Simulation summary

[DFT (r2SCAN)] amorphous InGaZnO4 (cooled at 270 K/ps), Ga atom (bonded to 4 O; 2.38 Å from the defect) at interstitial H (charge +1; as a hydroxyl; nearest metals Ga at 2.4 Å, Zn at 2.4 Å, Zn at 2.6 Å, Zn at 2.9 Å and Zn at 3.2 Å) (remark: such values missed their lab check; a learned potential made the glass): C_Q(⁷¹Ga) = 33.6 MHz, EFG asymmetry parameter η = 0.47